| compound | symmetry | case | method | surface formation energy [J/m^2] |
|---|---|---|---|---|
| ordered Hf$_{0.5}$Ti$_{0.5}$O$_{2}$(1 1 $\bar{1}$) slab | P2/c | - | r2SCAN | 1.05 |
| FeAu2RhO4 | R-3m | (10-14) surface | r²SCAN+U | 0.97 |
| Mn1 Ni3 O4(0 1 0) slab | Cmmm | - | r²SCAN+U | 1.02 |
| cubic Mg$_{2}$Si(3 3 1) slab | - | - | r2SCAN | 0.85 |